Calculated properties

* C5H5BO4 [P2_1/c]: r²SCAN+rVV10 density of states effective mass for electrons 11 m₀, effective DOS Nc (T = 300 K) 8.9e+20 per cm³, ΔE to next CB 0.00 eV, hole effective mass mp* 2.5 m₀, density-of-states mass md* for holes 4.6 m₀, effective valence band density of states (300 K) 2.5e+20 per cm³